Calculated properties

YbMn(PO$_{4}$)$_{2}$ in P-1 by r²SCAN+U => formation energy -2.7 eV/atom
TlCuFeF$_{6}$ in C2 by r²SCAN+U => formation energy -2.2 eV/atom